DFT results

- GaN, Ga_N, charge +2, spin 1, about C3v symmetry, nucleus: N with 4 Ga at 1.92 to 1.95 Å, 6.41 Å from the atom with the most spin, mean of 6 alike: DD-PBE0 on HSE06 geometries isotropic part of the nitrogen-14 hyperfine tensor 0.86 MHz, ¹⁴N dipolar HFCC A_dip (A∥ = A_iso + 2A_dip) 0.24 MHz, spin density integrated over the atom's Voronoi cell 0.009 electrons
- beta-Si3N4, C_i, charge -1, spin 1/2, about Cs symmetry, nucleus: N with 3 Si at 1.69 to 1.78 Å, 2.48 Å from the atom with the most spin, mean of 2 alike: DD-PBE0 on HSE06 geometries isotropic part of the nitrogen-14 hyperfine tensor 1.84 MHz, ¹⁴N dipolar HFCC A_dip (A∥ = A_iso + 2A_dip) 2.03 MHz, e²Qq/h (¹⁴N) -2.18 MHz, spin density integrated over the atom's Voronoi cell 0.032 electrons
- wurtzite AlN (space group P63mc), vacancy of Al next to a vacancy of N, charge +1, spin 1/2, about C1 symmetry, nucleus: N with 4 Al at 1.88 to 1.90 Å, 2.91 Å from the atom with the most spin, the lower in isotropic coupling's size of 2 such: PBEsol on HSE06 geometries isotropic part of the nitrogen-14 hyperfine tensor 2.39 MHz, ¹⁴N dipolar HFCC A_dip (A∥ = A_iso + 2A_dip) 1.89 MHz, e²Qq/h (¹⁴N) -0.07 MHz, spin density integrated over the atom's Voronoi cell 0.035 electrons